Simulation summary

We ran r2SCAN+rVV10 on a nanosheet of SnGeTeSe and found that its E_mix (reference: SnGeSe2 and SnGeTe2 sheets of the same type) is 15.75 meV/atom.